{"formula": "MnCoGa2", "sg": "P4/mmm", "case": "(103) surface", "xc": "r²SCAN", "surface energy σ [J/m²]": 1.42}